Simulation summary

r²SCAN+rVV10 predicts that the (0001) surface of rhombohedral Ni2SnI6 (R3m, no. 160) has a surface energy per unit area of 0.12 J m⁻².

DFT-r2SCAN predicts that the (20-23) surface of hexagonal Ir3B (P63/mmc, no. 194) has a surface energy per unit area of 2.32 J m⁻².

r²SCAN+rVV10 gives the (01-15) surface of rhombohedral La2Al2Si2As (R-3m, no. 166) a surface energy per unit area of 0.87 J m⁻².

DFT-r2SCAN predicts that the (0 0 1) surface of triclinic Hf7AsO16 (P1, no. 1) has a surface energy per unit area of 1.24 J m⁻².